Ga3AlPBi2As (No. 25) / HSE06 hybrid DFT / calculated VBM–CBM gap: 0.0 eV
TiTa2CN2 (P-3m1) / WC / calculated VBM–CBM gap: 0.0 eV